DFT results

crystal  space group  case  functional  calculated E_gap [eV]
AsCd2Cl  #156  biaxial ε∥ = -2.4%, (0001) plane  PBE0  0.0
C11Si  #187  -  GFN1-xTB (tight binding)  0.0
Hf2O8SnZr  #1  uniaxial strain ε = +0.8% along [001]  HSE06@PBE  5.3
AgLiTaNbO6  R3  +2% uniaxial strain along [0001]  PBE0@PBE  5.0